{"formula": "amorphous SiO₂ with 4.1 OH groups/nm²", "case": "N atom (in C2H8N, which has no bond to the surface; bonded to 2 H and 2 C; donating 2 H bonds to O) of reacted HNMe2 (turned into C2H8N (with H from the slab, with no bond to the surface)), coverage 0.69 per nm²", "xc": "r2SCAN+rVV10", "remark": "one small patch, and a learned potential made the glass; the surface is metastable, as it has a lower form; other products may be lower", "smallest bonded N–H distance [Å]": 1.02, "longest N–H bond [Å]": 1.16, "bonded N–C distance [Å]": 1.47, "H···O length of the shortest donated hydrogen bond [Å]": 1.33, "height h above the top non-H atom of the adsorbate-free slab [Å]": 0.2}
{"formula": "aminated monoclinic HfO₂(001) slab with 3.8 NH₂ and 3.8 OH per nm², both in bridge sites", "case": "surface N atom (bonded to 2 H and Hf, and to Si of the adsorbate; donating an H bond to O; 0.6 Å above the adsorbate-free surface's top heavy atom) beside reacted SiMe3Cl (split into C3H9Si (on N) and Cl (on Hf)), coverage 0.95 per nm²", "xc": "r2SCAN+rVV10", "remark": "the surface is metastable, as it has a lower form; other products may be lower", "smallest bonded N–H distance [Å]": 1.02, "longest N–H bond [Å]": 1.03, "bonded N–Hf distance [Å]": 2.36, "distance from surface N to the bonded Si atom of the adsorbate [Å]": 1.80, "H···O distance as donor D in D–H···O [Å]": 1.90}
{"formula": "amorphous Si₃N₄ with NH₂ and NH surface densities of 4.3 and 4.3 nm⁻², respectively", "case": "surface N atom (bonded to 2 H and Si, and to Si of the adsorbate; donating an H bond to N; 0.1 Å above the adsorbate-free surface's top heavy atom) beside intact adsorbed Si2Cl6, coverage 0.86 per nm²", "xc": "r2SCAN+rVV10", "remark": "one small patch, and a learned potential made the glass; the surface is metastable, as it has a lower form", "smallest bonded N–H distance [Å]": 1.02, "longest N–H bond [Å]": 1.04, "bonded N–Si distance [Å]": 1.84, "distance from surface N to the bonded Si atom of the adsorbate [Å]": 1.87, "H···N distance as donor D in D–H···N [Å]": 2.13}
{"formula": "(0001) face of AlN with three quarters of its outermost aluminum atoms bound to NH₂ and the remainder to NH₃", "case": "surface N atom (bonded to 2 H and N; accepting 2 H bonds from N; 1.1 Å above the adsorbate-free surface's top heavy atom) beside reacted XeF2 (split into Xe (with no bond to the surface), F (with no bond to the surface) and F (on Al)), coverage 1.00 per nm²", "xc": "r2SCAN+rVV10", "remark": "the slab has an unscreened polarization field; other products may be lower", "smallest bonded N–H distance [Å]": 1.01, "longest N–H bond [Å]": 1.02, "N–N bond length [Å]": 1.44, "length of the shortest hydrogen bond accepted from N (H to acceptor) [Å]": 1.88}